Q: What does HSE06 hybrid DFT give for ZrPtCoZn (I-4m2)?
A: The lowest zone-center optical phonon frequency (negative if imaginary) is 134.5 cm-1.

Q: What does HSE06 hybrid DFT give for RuCuAl2 (R3m)?
A: The density of states within about 0.2 eV of the Fermi energy is 0.316 states/eV per atom.